When kesterite Cu2ZnGeS4 [I-4] is calculated with r2SCAN, the formation energy is -0.57 eV per atom.
When tetragonal CsAlSn4Ge [No. 119] is calculated with r2SCAN, the formation energy is -0.09 eV per atom.
When AlB2-type MnB2 is calculated with r2SCAN, the density is 5.37 g/cm³, the energy above competing phases is -1 meV/atom, the cohesive energy is 5.52 eV/atom and the states at Fermi level is 0.08 per eV per atom. In experiments on it, the density is 5.3 g/cm³ (hexagonal, 298 K).
We ran MPB, on r2SCAN with the gap of HSE06 on wolframite-type GaTaO4 [No. 13] and found that its least pitch of two waveguides at 450 nm is 691 nm.
We ran r2SCAN on orthorhombic ScTi4ZnB4N [No. 47] and found that its net magnetic moment is 0.00 μB per atom.
When La2(SO4)(SeO3)2 [C2/c] (temperature: 300) is calculated with HSE06, the lattice thermal conductivity along c at 300 K by the Boltzmann equation in HSE06 is 1.08 W/(m K).
We ran r2SCAN on monoclinic KCaMoReO8 [No. 13] and found that its net magnetic moment is 0.00 μB per atom.
When rhombohedral Cu2Zn3Se5 [No. 160] is calculated with r2SCAN, the net magnetic moment is 0.00 μB per atom.
We ran r2SCAN+U+rVV10 on CdI2-type CoO2 and found that its calculated band gap is 1.29 eV.
We ran r2SCAN+rVV10, for the best-conducting or the mean polarisation on tetragonal Sr3NdGe4O12 [No. 123] and found that its energy of the lowest plasmon for the best-conducting or the mean polarisation is 1.70 eV.
We ran r2SCAN on InAlF6 [P312] and found that its bulk modulus is 73 GPa.
When monoclinic V2O5 [No. 14] is calculated with r2SCANh, of the electrons alone, at long wavelengths, the refractive index is 2.186 and the birefringence is 0.356. Measurements on V2O5 (Pmmn) find a refractive index of 2.42.
We ran Boltzmann equation in PET-MAD, on a structure that the potential relaxed and DFT didn't on tetragonal ordered Hg0.5Cd0.25Zn0.25Se [No. 121] (temperature: 300) and found that its share of the lattice thermal conductivity that is tunnelling between modes at 300 K by the Boltzmann equation in a learned potential is 16.13 %, its share of the heat-carrying phonons' scattering that is by four-phonon collisions at 300 K by the Boltzmann equation in a learned potential is 38.2 %, its free path beyond which half of the heat is carried at 300 K by the Boltzmann equation in a learned potential is 5.6 nm, its lattice thermal conductivity along a at 300 K by the Boltzmann equation in a learned potential is 0.83 W/(m K), its lattice thermal conductivity along b at 300 K by the Boltzmann equation in a learned potential is 0.83 W/(m K) and its lattice thermal conductivity along c at 300 K by the Boltzmann equation in a learned potential is 0.42 W/(m K).
We ran Meep, on r2SCAN on Ta2BN [Cmcm] and found that its contrast of the mask's dense lines is 97.9 % and its mask's difference in best focus between two pitches is 5.5 nm.
We ran r2SCAN on monoclinic TlNi3ScHf3Te8 [No. 8] and found that its density is 6.45 g/cm³, its energy above competing phases is 46 meV/atom and its cohesive energy is 4.43 eV/atom.
We ran r2SCAN on tetragonal Ni4ZnAl2Ge [No. 139] and found that its density is 7.53 g/cm³, its energy above competing phases is 38 meV/atom, its cohesive energy is 4.32 eV/atom and its states at Fermi level is 0.42 per eV per atom.